Relaxed structures from a DFT study of interstitial H near the interface of Si2N2O on Si(001)

They can include metastable forms and reference structures, such as a clean host or a free molecule. Learned potentials proposed many of the starting structures, and made any amorphous part.

A periodic cell (H9N50O25Si161, charge +1), relaxed in r2SCAN:
245
Lattice="11.5491 0 0 0 11.5491 0 -0.0578 0.2343 28.0609" pbc="T T T"
O 7.361 7.492 0.1
N 11.326 0.228 0.172
N 3.501 3.33 0.365
Si 9.491 3.908 0.723
Si 6.538 11.479 0.677
Si 1.382 0.327 0.9
Si 5.103 3.698 0.924
Si 5.897 7.637 0.87
Si 1.358 7.767 0.916
Si 9.699 0.093 0.988
Si 10.473 7.806 0.993
Si 2.076 4.019 1.15
Si 1.897 9.805 2.043
Si 5.816 1.808 2.104
Si 9.619 5.868 2.079
Si 5.963 9.645 2.105
Si 9.523 2.059 2.25
Si 5.586 5.711 2.182
Si 9.755 9.671 2.254
Si 1.67 2.081 2.416
Si 1.919 5.979 2.368
Si 7.642 5.814 3.445
Si 3.897 9.756 3.38
Si 3.808 1.916 3.483
Si 7.623 1.988 3.591
Si 11.47 5.774 3.598
Si 7.786 9.618 3.573
Si 0.09 9.746 3.618
Si 11.356 2.041 3.742
Si 3.827 5.929 3.687
Si 3.826 0.045 4.883
Si 3.831 3.881 4.865
Si 7.668 3.937 4.894
Si 7.68 7.702 4.912
Si 11.53 7.764 4.917
Si 3.864 7.895 4.913
Si 7.696 11.582 4.911
Si 11.508 0.075 5.012
Si 11.472 3.946 5.047
Si 5.74 3.938 6.246
Si 1.923 0.072 6.293
Si 5.754 0.061 6.253
Si 1.925 3.895 6.266
Si 9.537 3.936 6.335
Si 9.601 7.748 6.296
Si 1.921 7.785 6.269
Si 5.766 7.802 6.297
Si 9.575 11.596 6.334
Si 1.918 1.998 7.647
Si 5.757 2.01 7.604
Si 1.935 5.827 7.608
Si 5.731 5.842 7.633
Si 9.576 1.996 7.663
Si 9.582 5.84 7.687
Si 1.895 9.699 7.651
Si 5.758 9.724 7.659
Si 9.572 9.675 7.681
Si 3.843 2.024 8.988
Si 7.651 2.008 9.009
Si 11.525 2.002 8.992
Si 0.007 5.801 8.977
Si 3.819 5.819 9.009
Si 7.645 5.835 9.023
Si 3.825 9.715 9.014
Si 7.653 9.721 9.049
Si 11.525 9.691 9.015
Si -0.001 7.723 10.317
Si 3.821 7.756 10.326
Si 3.832 0.127 10.358
Si 7.654 0.119 10.4
Si 11.525 0.094 10.357
Si -0.011 3.901 10.393
Si 3.814 3.906 10.411
Si 7.656 3.904 10.406
Si 7.638 7.766 10.354
Si 9.608 7.731 11.63
Si 9.607 0.107 11.72
Si 1.908 0.165 11.714
Si 5.715 7.727 11.703
Si 1.913 7.761 11.687
Si 5.722 0.128 11.764
Si 1.89 3.901 11.807
Si 5.73 3.884 11.786
Si 9.605 3.895 11.756
Si 1.901 9.745 12.946
Si 9.615 9.657 12.942
Si 5.69 9.678 12.98
Si 5.742 5.818 13.111
Si 1.917 5.875 13.106
Si 9.564 5.862 13.05
Si 5.72 2.011 13.244
Si 9.648 1.982 13.168
Si 1.886 1.998 13.25
Si 7.657 9.543 14.203
Si 3.768 9.702 14.332
Si -0.006 9.836 14.268
Si 11.485 5.989 14.374
Si 7.728 1.937 14.522
Si 3.845 5.806 14.503
Si 7.67 5.778 14.468
Si 3.788 1.989 14.691
Si 11.511 2.04 14.675
Si 11.497 8 15.643
Si 7.656 11.368 15.592
Si 3.769 7.809 15.717
Si 7.579 7.75 15.734
Si -0.009 4.186 15.831
Si 7.812 3.886 15.896
Si 3.804 11.453 15.898
Si 11.432 11.502 15.932
Si 3.813 4 16.07
Si 9.54 8.233 16.898
Si 5.843 10.702 16.898
Si 1.821 7.877 17.04
Si 5.634 8.19 17.073
Si 5.893 3.677 17.224
Si 1.833 11.137 17.229
Si 9.364 11.128 17.165
Si 9.73 4.408 17.308
Si 1.804 4.617 17.287
O 9.286 1.02 17.997
N 1.689 6.293 18.008
N 1.895 9.46 17.97
N 9.107 9.596 18.062
N 6.084 2.206 18.27
H 10.078 3.363 18.295
Si 9.741 6.574 18.427
O 1.485 3.522 18.492
O 5.275 7.298 18.47
N 1.933 0.668 18.602
N 6.299 4.708 18.625
Si 6.162 0.507 18.725
N 8.253 7.153 19.094
Si 1.724 2.219 19.416
Si 5.514 5.99 19.436
Si 8.853 1.473 19.481
Si 6.644 3.278 19.507
Si 8.304 8.85 19.478
Si 1.058 6.456 19.619
N 11.011 7.025 19.629
H 3.06 7.787 19.63
N 4.862 11.222 19.618
Si 3.328 0.368 19.706
Si 1.628 9.544 19.652
N 7.505 0.486 19.874
H 7.93 6.674 19.929
O 6.825 9.389 19.945
N 3.374 2.075 19.954
N 8.242 3.029 19.971
N 4.104 5.176 20.021
O 0.084 9.605 20.074
N 2.246 7.92 20.246
O 10.132 1.178 20.435
N 2.507 10.657 20.602
Si 4.119 3.429 20.667
Si 10.827 8.349 20.736
O 5.709 3.146 20.847
N 1.335 5.329 20.808
O 6.291 6.481 20.842
Si 5.535 10.032 20.761
N 0.812 2.493 20.936
N 9.226 8.763 20.954
Si 2.996 5.477 21.276
N 4.75 8.594 21.446
Si 7.51 0.346 21.591
Si 10.845 2.074 21.59
Si 8.437 3.275 21.688
O 10.05 3.506 21.78
Si 1.339 3.89 21.806
N 3.056 3.884 21.884
Si 3.144 8.156 21.909
N 6.045 11.143 21.999
H 7.696 4.445 22.134
Si 5.943 7.445 22.129
O 0.029 8.124 22.163
Si 2.419 10.811 22.28
N 8.735 10.983 22.325
N 8.048 1.776 22.49
N 3.044 6.597 22.545
Si 8.697 9.303 22.49
O 3.628 0.2 22.687
N 7.182 8.485 22.767
O 1.074 11.437 22.852
N 2.583 9.293 23.003
Si 5.141 0.34 23.221
N 10.756 1.434 23.213
Si 9.146 0.719 23.413
N 5.17 2.05 23.384
N 0.808 4.259 23.441
H 6.051 2.543 23.456
N 5.384 6.386 23.472
Si 11.117 8.053 23.737
H 6.808 8.809 23.661
Si 0.811 1.103 23.9
O 7.944 6.057 23.865
N 10.529 6.489 23.935
N 9.772 9.13 23.894
N 2.203 2.133 23.96
Si 3.784 5.973 24.024
Si 3.876 2.608 24.316
Si 11.313 5.093 24.429
N 3.496 4.318 24.451
Si 6.53 5.958 24.624
Si 1.889 3.685 24.69
Si 2.174 9.376 24.674
Si 9.207 5.932 24.826
N 0.889 8.201 24.839
N 5.392 11.357 24.812
N 8.527 11.556 24.898
N 9.871 4.343 25.014
H 1.738 10.703 24.976
H 5.229 10.404 25.109
O 6.547 4.455 25.222
Si 9.23 10.03 25.273
N 3.221 6.791 25.426
O 0.567 0.732 25.458
O 3.446 9.308 25.742
O 6.438 7.106 25.781
N 0.684 5.52 25.867
Si 1.519 6.975 25.886
N 4.125 2.072 25.977
Si 5.412 0.964 26.08
N 6.859 1.942 26.139
O 8.098 9.174 26.08
O 8.918 6.67 26.244
N 9.788 1.732 26.319
N 1.632 3.233 26.347
O 10.434 10.488 26.272
Si 8.254 0.969 26.37
Si 9.755 3.426 26.449
Si 10.979 0.481 26.551
Si 6.871 3.61 26.601
Si 7.708 7.701 26.607
Si 3.549 7.958 26.667
Si 2.941 2.427 27.159
Si 0.794 4.413 27.27
N 8.364 3.876 27.364
N 1.985 7.678 27.395
O 5.445 11.639 27.459
O 5.772 4.227 27.571
H 10.018 8.187 27.639
N 10.782 3.982 27.694
O 4.721 8.045 27.733
O 2.408 1.004 27.792
N 8.14 0.276 28.001

A periodic cell (H9N50O25Si161, charge +1), relaxed in r2SCAN:
245
Lattice="11.5491 0 0 0 11.5491 0 -0.0578 0.2343 28.0609" pbc="T T T"
O 7.355 7.524 0.117
N 11.318 0.216 0.157
N 3.492 3.324 0.349
Si 9.503 3.887 0.747
Si 6.533 11.471 0.681
Si 1.371 0.32 0.895
Si 5.094 3.697 0.905
Si 5.886 7.649 0.888
Si 1.36 7.773 0.92
Si 9.697 0.079 0.986
Si 10.475 7.801 0.992
Si 2.072 4.016 1.146
Si 1.895 9.808 2.048
Si 5.819 1.813 2.092
Si 9.626 5.862 2.081
Si 5.96 9.651 2.122
Si 5.588 5.707 2.174
Si 9.533 2.041 2.259
Si 9.757 9.664 2.257
Si 1.668 2.077 2.409
Si 1.925 5.979 2.363
Si 7.646 5.813 3.441
Si 3.895 9.763 3.385
Si 3.811 1.919 3.473
Si 7.624 1.989 3.587
Si 11.477 5.776 3.598
Si 7.791 9.619 3.579
Si 0.092 9.748 3.622
Si 11.364 2.037 3.747
Si 3.832 5.93 3.682
Si 3.833 0.054 4.882
Si 3.839 3.882 4.858
Si 7.675 3.939 4.89
Si 7.686 7.701 4.911
Si -0.01 7.765 4.917
Si 3.872 7.897 4.91
Si 7.702 11.586 4.911
Si 11.517 0.075 5.016
Si 11.48 3.948 5.045
Si 5.747 3.941 6.24
Si 1.934 0.079 6.291
Si 5.761 0.068 6.251
Si 9.582 0.054 6.333
Si 1.936 3.898 6.261
Si 9.545 3.941 6.331
Si 1.932 7.789 6.266
Si 5.773 7.806 6.294
Si 9.609 7.752 6.293
Si 1.931 2.005 7.645
Si 5.769 2.017 7.602
Si 1.95 5.83 7.601
Si 5.741 5.846 7.627
Si 1.91 9.705 7.645
Si 9.588 2.003 7.662
Si 9.594 5.845 7.683
Si 5.769 9.731 7.654
Si 9.582 9.681 7.676
Si -0.009 2.01 8.987
Si 3.857 2.033 8.987
Si 7.664 2.018 9.006
Si 0.023 5.807 8.967
Si 3.832 5.825 9.005
Si 7.655 5.843 9.017
Si -0.009 9.702 9.004
Si 3.839 9.724 9.01
Si 7.664 9.731 9.043
Si 0.021 7.732 10.298
Si 3.837 7.765 10.319
Si 7.649 7.776 10.344
Si -0.005 0.102 10.351
Si 3.85 0.136 10.356
Si 7.67 0.129 10.396
Si 0.009 3.91 10.386
Si 3.83 3.915 10.409
Si 7.671 3.914 10.403
Si 9.628 7.742 11.601
Si 9.626 0.119 11.711
Si 1.926 0.174 11.71
Si 9.626 3.909 11.746
Si 5.728 7.74 11.699
Si 1.928 7.774 11.676
Si 5.74 0.14 11.763
Si 1.906 3.913 11.805
Si 5.747 3.896 11.783
Si 9.643 9.66 12.918
Si 1.922 9.753 12.941
Si 9.592 5.885 13.027
Si 5.706 9.691 12.98
Si 5.757 5.832 13.104
Si 1.935 5.892 13.098
Si 1.904 2.009 13.245
Si 5.735 2.024 13.243
Si 9.673 1.998 13.157
Si 7.692 9.544 14.178
Si 3.784 9.72 14.337
Si 0.01 9.84 14.257
Si 7.701 5.804 14.438
Si 11.502 6.02 14.364
Si 7.754 1.959 14.509
Si 3.859 5.822 14.497
Si 3.803 1.999 14.691
Si -0.018 2.057 14.671
Si 7.712 11.375 15.552
Si 3.803 7.822 15.716
Si 7.623 7.762 15.723
Si 0.002 8.021 15.653
Si 0.012 4.215 15.813
Si 7.85 3.925 15.865
Si 3.814 11.467 15.909
Si 11.447 11.509 15.915
Si 3.81 4.019 16.063
Si 5.897 10.706 16.829
Si 9.582 8.236 16.897
Si 1.881 7.902 17.066
Si 5.679 8.191 17.062
Si 5.918 3.725 17.161
Si 9.388 11.139 17.159
Si 9.759 4.434 17.297
Si 1.799 4.681 17.291
Si 1.814 11.15 17.252
O 9.288 1.031 17.991
N 1.727 6.334 18.014
N 1.937 9.479 17.979
N 9.124 9.606 18.061
N 6.138 2.257 18.179
H 10.079 3.362 18.265
Si 9.811 6.59 18.444
O 1.408 3.588 18.475
O 5.359 7.33 18.486
Si 6.186 0.577 18.614
N 1.811 0.727 18.6
N 6.29 4.73 18.585
N 8.307 7.156 19.107
H 4.787 10.471 19.254
Si 1.637 2.285 19.39
Si 5.5 5.986 19.404
N 4.767 11.48 19.354
Si 8.839 1.508 19.462
Si 6.632 3.3 19.459
Si 8.371 8.845 19.478
N 11.073 7.06 19.622
Si 3.225 0.469 19.651
Si 1.165 6.562 19.664
Si 1.723 9.47 19.683
N 7.472 0.531 19.84
N 3.292 2.156 19.906
H 7.968 6.661 19.926
N 8.225 3.066 19.963
N 4.1 5.187 20.023
O 6.894 9.377 20.046
O 0.15 9.663 20.061
O 10.094 1.207 20.442
N 2.173 7.918 20.352
Si 4.091 3.451 20.641
N 2.589 10.671 20.565
Si 10.927 8.39 20.715
O 5.679 3.116 20.784
N 1.342 5.341 20.802
O 6.332 6.343 20.848
N 0.764 2.538 20.935
N 9.31 8.784 20.943
Si 2.991 5.484 21.279
Si 6.033 9.55 21.428
Si 7.468 0.385 21.541
Si 10.813 2.102 21.594
N 4.79 8.4 21.612
Si 8.395 3.291 21.683
O 10.001 3.52 21.819
Si 1.33 3.921 21.799
N 3.054 3.886 21.892
Si 3.079 8.095 21.861
N 6.006 11.145 21.989
H 7.643 4.444 22.157
Si 5.88 7.161 22.171
O 0.025 8.169 22.194
Si 2.441 10.802 22.238
N 8.682 10.999 22.298
N 8.003 1.783 22.476
Si 8.812 9.341 22.451
N 3.041 6.558 22.588
N 7.094 8.585 22.595
O 3.598 0.216 22.74
O 1.069 11.418 22.793
N 2.617 9.288 22.967
Si 5.112 0.343 23.239
N 10.728 1.414 23.198
Si 9.108 0.732 23.398
N 5.163 2.047 23.384
H 6.04 2.538 23.492
N 0.787 4.259 23.452
N 5.388 6.222 23.528
H 6.781 8.842 23.539
Si 11.133 8.062 23.749
Si 0.789 1.057 23.867
O 7.927 6.178 23.89
N 9.754 9.129 23.895
N 2.17 2.104 23.954
N 10.529 6.507 23.958
Si 3.743 5.915 24.055
Si 3.845 2.574 24.312
Si 11.306 5.102 24.448
N 3.465 4.273 24.479
Si 2.217 9.373 24.63
Si 1.855 3.64 24.683
Si 6.545 5.906 24.691
Si 9.203 5.961 24.841
N 0.911 8.218 24.837
N 5.392 11.332 24.817
H 1.816 10.713 24.935
N 8.499 11.557 24.881
N 9.846 4.365 25.029
H 5.124 10.403 25.12
O 6.664 4.402 25.231
Si 9.185 10.032 25.27
O 0.535 0.67 25.423
N 3.22 6.761 25.453
O 3.484 9.278 25.71
O 6.398 7.056 25.832
N 0.661 5.54 25.893
Si 1.517 6.985 25.898
N 4.102 2.037 25.971
O 8.037 9.154 26.03
Si 5.394 0.938 26.091
N 6.841 1.914 26.157
N 9.777 1.727 26.302
N 1.597 3.215 26.344
O 8.894 6.671 26.27
O 10.379 10.476 26.281
Si 8.246 0.957 26.372
Si 10.962 0.465 26.538
Si 9.745 3.423 26.458
Si 6.883 3.57 26.635
Si 7.678 7.696 26.624
Si 3.555 7.951 26.67
Si 2.921 2.416 27.152
Si 0.787 4.412 27.272
N 8.362 3.84 27.404
N 1.987 7.701 27.397
O 5.751 4.223 27.539
O 5.429 11.614 27.47
H 10.016 8.191 27.64
N 10.777 3.972 27.697
O 4.717 8.057 27.747
O 2.394 0.992 27.785
N 8.137 0.26 27.998

A periodic cell (H9N50O25Si161, charge +1), relaxed in r2SCAN:
245
Lattice="11.5491 0 0 0 11.5491 0 -0.0578 0.2343 28.0609" pbc="T T T"
O 7.357 7.476 0.112
N 11.324 0.234 0.173
N 3.498 3.333 0.361
Si 9.49 3.913 0.721
Si 6.536 11.483 0.68
Si 1.381 0.332 0.897
Si 5.099 3.7 0.923
Si 5.891 7.63 0.873
Si 1.36 7.768 0.915
Si 9.699 0.098 0.991
Si 10.474 7.807 0.993
Si 2.072 4.023 1.144
Si 1.898 9.808 2.04
Si 5.815 1.811 2.104
Si 9.62 5.87 2.08
Si 5.962 9.643 2.102
Si 5.585 5.708 2.188
Si 9.525 2.064 2.251
Si 9.756 9.673 2.253
Si 1.671 2.085 2.413
Si 1.921 5.981 2.368
Si 7.644 5.813 3.446
Si 3.898 9.757 3.377
Si 3.808 1.917 3.482
Si 7.624 1.989 3.59
Si 11.472 5.774 3.598
Si 7.786 9.617 3.571
Si 0.092 9.747 3.616
Si 11.358 2.042 3.742
Si 3.826 5.928 3.69
Si 3.83 0.045 4.881
Si 3.834 3.88 4.865
Si 7.672 3.937 4.895
Si 7.683 7.703 4.911
Si 11.534 7.765 4.915
Si 3.868 7.897 4.912
Si 7.699 11.581 4.908
Si 11.512 0.075 5.01
Si 11.476 3.947 5.047
Si 5.744 3.937 6.245
Si 1.928 0.071 6.29
Si 5.758 0.06 6.252
Si 1.93 3.894 6.265
Si 9.542 3.934 6.334
Si 9.605 7.748 6.294
Si 1.926 7.785 6.267
Si 5.769 7.802 6.296
Si 9.579 11.594 6.331
Si 1.926 1.996 7.644
Si 5.764 2.009 7.603
Si 1.943 5.827 7.604
Si 5.737 5.841 7.632
Si 1.901 9.698 7.65
Si 9.583 1.993 7.662
Si 9.588 5.839 7.685
Si 5.764 9.724 7.659
Si 9.578 9.675 7.68
Si -0.014 1.999 8.988
Si 3.85 2.022 8.986
Si 7.659 2.005 9.008
Si 0.015 5.8 8.972
Si 3.825 5.816 9.007
Si 7.652 5.833 9.021
Si -0.016 9.69 9.014
Si 3.832 9.714 9.014
Si 7.66 9.72 9.049
Si 0.009 7.719 10.312
Si 3.828 7.753 10.324
Si -0.01 0.093 10.355
Si 3.84 0.126 10.358
Si 7.664 0.118 10.402
Si 0.001 3.899 10.385
Si 3.82 3.904 10.408
Si 7.666 3.901 10.404
Si 7.648 7.763 10.351
Si 9.618 7.726 11.626
Si 9.622 0.111 11.715
Si 1.92 0.162 11.718
Si 9.62 3.892 11.748
Si 5.723 7.722 11.699
Si 1.921 7.754 11.686
Si 5.73 0.128 11.765
Si 1.897 3.897 11.805
Si 5.737 3.878 11.781
Si 1.912 9.736 12.946
Si 9.644 9.658 12.927
Si 9.586 5.855 13.045
Si 5.698 9.673 12.976
Si 5.751 5.812 13.104
Si 1.923 5.868 13.107
Si 5.724 2.011 13.247
Si 9.667 1.986 13.167
Si 1.889 1.998 13.251
Si 7.683 9.56 14.174
Si 3.779 9.691 14.335
Si 0.008 9.827 14.273
Si 11.497 5.985 14.385
Si 7.743 1.952 14.512
Si 3.856 5.781 14.498
Si 7.685 5.758 14.451
Si -0.028 2.041 14.686
Si 3.788 1.988 14.694
Si 7.685 11.382 15.569
Si 7.66 7.747 15.68
Si 3.758 7.777 15.715
Si -0.01 7.995 15.655
Si 0.003 4.186 15.849
Si 7.829 3.887 15.908
Si 3.778 11.449 15.893
Si 11.444 11.495 15.934
Si 3.8 3.996 16.085
Si 5.85 10.756 16.849
Si 9.579 8.226 16.911
Si 5.697 8.274 16.891
Si 1.846 7.866 17.093
Si 5.892 3.661 17.212
Si 9.376 11.127 17.157
Si 9.745 4.417 17.327
Si 1.794 4.641 17.331
Si 1.823 11.105 17.258
O 9.284 1.011 17.997
N 1.685 6.304 18.038
N 1.908 9.444 17.984
N 9.103 9.596 18.049
N 6.08 2.193 18.265
H 10.082 3.356 18.301
O 1.498 3.506 18.499
Si 9.774 6.582 18.464
N 1.931 0.658 18.605
N 6.31 4.704 18.619
O 5.435 7.416 18.57
Si 6.156 0.493 18.729
N 8.266 7.159 19.105
H 5.855 8.088 19.186
Si 1.723 2.203 19.424
Si 8.854 1.446 19.486
Si 6.644 3.258 19.501
Si 5.519 5.91 19.502
Si 8.323 8.86 19.475
N 4.858 11.207 19.604
Si 3.311 0.337 19.712
Si 1.108 6.555 19.692
N 11.014 7.051 19.653
Si 1.652 9.454 19.688
N 7.505 0.447 19.874
O 6.757 9.308 19.888
N 3.372 2.043 19.969
N 8.236 3.001 19.967
N 4.091 5.142 19.999
H 7.971 6.69 19.957
O 0.073 9.66 20.025
N 2.105 7.91 20.344
O 10.126 1.158 20.444
N 2.521 10.623 20.608
Si 4.107 3.394 20.678
Si 10.843 8.412 20.728
O 5.707 3.139 20.839
N 1.33 5.31 20.79
Si 5.495 10.033 20.778
N 0.808 2.482 20.939
O 6.276 6.477 20.862
N 9.219 8.81 20.948
Si 2.983 5.473 21.258
N 4.725 8.586 21.43
Si 7.502 0.343 21.601
Si 10.846 2.059 21.594
Si 8.436 3.267 21.685
O 10.047 3.492 21.774
Si 1.329 3.895 21.795
Si 3.064 8.13 21.819
N 3.051 3.877 21.879
N 6.034 11.141 21.996
H 7.699 4.448 22.114
Si 5.902 7.46 22.152
O -0.029 8.207 22.191
Si 2.417 10.782 22.285
N 8.719 10.986 22.346
N 8.037 1.777 22.492
N 3.054 6.582 22.525
Si 8.687 9.306 22.501
O 3.616 11.736 22.697
N 7.16 8.498 22.755
O 1.07 11.428 22.842
N 2.596 9.264 22.995
Si 5.126 0.334 23.227
N 10.75 1.426 23.218
Si 9.137 0.723 23.426
N 5.161 2.046 23.377
N 0.798 4.256 23.437
H 6.045 2.533 23.457
N 5.375 6.394 23.483
H 6.786 8.841 23.643
Si 11.096 8.077 23.756
Si 0.811 1.087 23.898
O 7.936 6.069 23.865
N 10.526 6.5 23.933
N 9.73 9.129 23.924
N 2.197 2.127 23.96
Si 3.767 5.976 24.01
Si 3.869 2.608 24.312
N 3.487 4.317 24.444
Si 11.309 5.102 24.424
Si 6.524 5.966 24.629
Si 1.881 3.68 24.68
Si 2.193 9.365 24.656
Si 9.203 5.945 24.822
N 0.877 8.22 24.85
N 5.391 11.357 24.817
H 1.784 10.705 24.949
N 8.511 11.568 24.91
N 9.863 4.354 25.011
H 5.201 10.41 25.122
O 6.544 4.46 25.223
Si 9.2 10.039 25.294
N 3.205 6.792 25.417
O 0.562 0.715 25.457
O 3.453 9.302 25.746
O 6.431 7.108 25.789
N 0.671 5.529 25.867
Si 1.507 6.985 25.883
N 4.122 2.076 25.974
Si 5.409 0.969 26.082
N 6.853 1.951 26.145
O 8.069 9.191 26.112
O 8.915 6.687 26.24
N 9.787 1.741 26.32
N 1.625 3.237 26.341
O 10.41 10.494 26.288
Si 8.25 0.983 26.379
Si 9.752 3.436 26.445
Si 10.973 0.483 26.551
Si 6.867 3.619 26.603
Si 7.699 7.705 26.616
Si 3.547 7.95 26.663
Si 2.936 2.432 27.153
Si 0.791 4.42 27.263
N 8.361 3.883 27.365
N 1.983 7.674 27.397
O 5.442 11.646 27.463
O 5.771 4.239 27.575
H 10.018 8.186 27.64
N 10.779 3.989 27.692
O 4.715 8.027 27.738
O 2.405 1.009 27.789
N 8.137 0.288 28.008

A periodic cell (H9N50O25Si161, net moment 1 μB), relaxed in r2SCAN:
245
Lattice="11.5491 0 0 0 11.5491 0 -0.0578 0.2343 28.0609" pbc="T T T"
O 7.35 7.465 0.109
N 11.32 0.224 0.173
N 3.496 3.328 0.361
Si 9.487 3.905 0.722
Si 6.532 11.479 0.676
Si 1.376 0.328 0.897
Si 5.095 3.694 0.924
Si 5.886 7.623 0.869
Si 1.361 7.762 0.91
Si 9.694 0.093 0.989
Si 10.473 7.803 0.993
Si 2.07 4.018 1.142
Si 1.893 9.804 2.04
Si 5.81 1.806 2.108
Si 9.617 5.866 2.08
Si 5.956 9.639 2.099
Si 5.579 5.704 2.189
Si 9.52 2.059 2.254
Si 9.752 9.67 2.253
Si 1.665 2.083 2.415
Si 1.917 5.976 2.367
Si 7.639 5.812 3.447
Si 3.893 9.755 3.378
Si 3.802 1.916 3.486
Si 7.619 1.989 3.594
Si 11.468 5.773 3.599
Si 7.78 9.616 3.57
Si 0.088 9.746 3.617
Si 11.354 2.042 3.745
Si 3.82 5.927 3.692
Si 3.824 0.044 4.884
Si 3.828 3.88 4.871
Si 7.667 3.938 4.9
Si 7.676 7.702 4.912
Si 11.529 7.764 4.917
Si 3.861 7.896 4.915
Si 7.692 11.58 4.911
Si 11.506 0.074 5.013
Si 11.47 3.947 5.052
Si 1.921 0.072 6.295
Si 5.751 0.061 6.256
Si 1.924 3.896 6.273
Si 5.737 3.94 6.252
Si 9.537 3.939 6.342
Si 1.919 7.787 6.271
Si 5.763 7.804 6.299
Si 9.598 7.751 6.295
Si 9.572 11.596 6.336
Si 5.757 2.011 7.609
Si 1.936 5.831 7.613
Si 5.729 5.846 7.639
Si 1.919 1.997 7.651
Si 9.576 1.996 7.667
Si 9.583 5.848 7.693
Si 1.894 9.699 7.655
Si 5.757 9.725 7.664
Si 9.57 9.675 7.684
Si 3.843 2.026 8.993
Si 7.652 2.009 9.015
Si 11.527 2.002 8.995
Si 0.01 5.81 8.983
Si 3.818 5.826 9.018
Si 7.644 5.842 9.029
Si 3.825 9.718 9.021
Si 11.524 9.691 9.018
Si 7.653 9.722 9.054
Si 0.01 7.73 10.329
Si 3.823 7.764 10.341
Si 3.833 0.13 10.366
Si 7.656 0.119 10.406
Si 11.526 0.092 10.36
Si -0.01 3.905 10.391
Si 3.814 3.91 10.415
Si 7.659 3.909 10.409
Si 7.637 7.771 10.366
Si 9.613 7.726 11.633
Si 9.611 0.105 11.726
Si 1.907 0.17 11.718
Si 5.714 7.737 11.724
Si 1.923 7.777 11.714
Si 5.725 0.134 11.771
Si 1.886 3.913 11.806
Si 5.733 3.894 11.786
Si 9.61 3.891 11.758
Si 9.63 9.652 12.941
Si 5.695 9.696 13.008
Si 1.922 9.77 12.983
Si 5.742 5.823 13.123
Si 1.922 5.879 13.119
Si 9.576 5.856 13.052
Si 1.874 2.008 13.238
Si 5.719 2.022 13.24
Si 9.649 1.98 13.176
Si 7.68 9.534 14.205
Si -0.003 9.823 14.283
Si 11.49 5.987 14.388
Si 3.789 9.73 14.384
Si 7.726 1.937 14.526
Si 3.847 5.815 14.52
Si 7.682 5.766 14.463
Si 3.775 2.012 14.658
Si 11.51 2.041 14.687
Si 7.669 11.36 15.588
Si 7.608 7.733 15.728
Si 3.777 7.82 15.737
Si -0.022 7.991 15.665
Si -0.005 4.186 15.849
Si 7.818 3.884 15.904
Si 11.411 11.492 15.935
Si 3.802 4.001 16.081
Si 3.819 11.604 16.091
Si 9.56 8.214 16.912
Si 5.9 10.63 16.902
Si 1.846 7.858 17.09
Si 5.667 8.146 17.064
Si 5.895 3.656 17.227
Si 9.359 11.114 17.176
H 4.036 1.06 17.255
Si 9.732 4.412 17.323
Si 1.791 4.631 17.33
Si 1.762 11.098 17.282
O 9.288 1 18.012
N 1.679 6.294 18.032
N 1.873 9.435 17.988
N 9.102 9.582 18.057
N 6.116 2.18 18.255
H 10.069 3.34 18.284
O 5.322 7.248 18.434
O 1.47 3.491 18.491
Si 9.766 6.573 18.467
N 1.844 0.63 18.648
N 6.306 4.679 18.627
Si 6.159 0.478 18.718
N 8.255 7.147 19.09
Si 1.693 2.191 19.427
Si 5.499 5.959 19.428
Si 8.846 1.45 19.496
Si 6.645 3.249 19.506
Si 8.294 8.841 19.483
N 4.847 11.206 19.592
Si 3.297 0.333 19.692
Si 1.109 6.546 19.687
N 11.014 7.037 19.651
Si 1.644 9.446 19.696
N 7.495 0.467 19.881
N 3.349 2.04 19.945
H 7.906 6.665 19.914
O 6.808 9.377 19.93
N 8.241 3.01 19.981
N 4.1 5.122 19.995
O 0.068 9.65 20.047
N 2.099 7.9 20.343
O 10.117 1.159 20.458
N 2.528 10.61 20.609
Si 4.104 3.393 20.651
Si 10.838 8.391 20.73
Si 5.498 10.002 20.742
O 5.696 3.094 20.834
N 1.333 5.302 20.787
O 6.266 6.458 20.835
N 0.792 2.484 20.949
N 9.218 8.776 20.95
Si 2.995 5.457 21.245
N 4.722 8.576 21.43
Si 7.484 0.324 21.596
Si 10.834 2.06 21.606
Si 8.421 3.256 21.697
O 10.032 3.488 21.808
Si 1.332 3.893 21.791
Si 3.07 8.117 21.809
N 3.051 3.86 21.873
N 6.013 11.124 21.985
H 7.671 4.425 22.137
Si 5.902 7.44 22.109
O -0.03 8.182 22.194
Si 2.415 10.767 22.281
N 8.702 10.966 22.346
N 8.026 1.758 22.498
N 3.049 6.568 22.519
Si 8.674 9.283 22.49
O 3.601 11.722 22.731
N 7.158 8.468 22.752
O 1.065 11.413 22.84
N 2.586 9.247 22.989
Si 5.124 0.313 23.22
N 10.742 1.409 23.226
Si 9.125 0.704 23.417
N 5.162 2.025 23.385
H 6.041 2.523 23.421
N 0.799 4.254 23.442
N 5.374 6.378 23.47
H 6.768 8.812 23.631
Si 11.091 8.066 23.755
Si 0.804 1.07 23.895
O 7.939 6.054 23.87
N 10.524 6.49 23.944
N 9.725 9.116 23.923
N 2.19 2.112 23.964
Si 3.767 5.963 23.995
Si 3.866 2.595 24.301
N 3.487 4.303 24.443
Si 11.309 5.093 24.43
Si 6.518 5.958 24.616
Si 2.191 9.352 24.645
Si 1.882 3.665 24.672
Si 9.201 5.933 24.829
N 5.399 11.344 24.817
N 0.872 8.212 24.852
H 1.783 10.691 24.948
N 8.509 11.555 24.913
N 9.864 4.342 25.02
H 5.212 10.397 25.123
O 6.542 4.455 25.227
Si 9.197 10.025 25.289
N 3.201 6.776 25.413
O 0.559 0.701 25.459
O 3.453 9.289 25.739
O 6.426 7.099 25.784
N 0.658 5.529 25.881
Si 1.504 6.978 25.881
N 4.118 2.065 25.972
Si 5.407 0.961 26.073
N 6.852 1.944 26.148
O 8.068 9.18 26.117
O 8.909 6.673 26.248
N 9.784 1.729 26.328
N 1.623 3.234 26.34
O 10.404 10.481 26.291
Si 8.247 0.971 26.374
Si 9.752 3.424 26.45
Si 10.969 0.469 26.549
Si 6.865 3.612 26.601
Si 7.692 7.693 26.611
Si 3.546 7.937 26.653
Si 2.934 2.427 27.148
Si 0.787 4.415 27.262
N 8.36 3.873 27.368
N 1.985 7.667 27.396
O 5.438 11.645 27.463
O 5.774 4.231 27.58
H 10.013 8.18 27.642
N 10.779 3.973 27.7
O 4.711 8.019 27.735
O 2.401 1.007 27.793
N 8.133 0.28 28.01
